4H-SiC [P63mc], interstitial Fe, 4H polytype, neutral, 2 unpaired electrons, averaged over directions by HSE06 (partly with r2SCAN force constants) + T-matrix and Boltzmann transport (remark: the same calculation in r2SCAN missed its lab check; leaves out scattering by the defect's spin or reorientation; from a small supercell, whose images affect the defect strongly) => threshold defect concentration (lowering the lattice thermal conductivity at 300 K by 10%) 1.8e+18 cm⁻³, threshold defect concentration (lowering the lattice thermal conductivity at 300 K by 50%) 3.1e+19 cm⁻³